Co2TeO6 (P-31m) by r2SCAN+U+rVV10 → bulk modulus 82 GPa